DFT results

Crystal	Symmetry	Case	Functional	Computed maximum gap around the Fermi energy [eV]	Computed HOMO-LUMO gap [eV]
tetragonal Ba2CdH6	I4/mmm	neutral Cd(Ba) defect, 36-atom host supercell	GW (G0W0 from HSE06)	2.543	2.543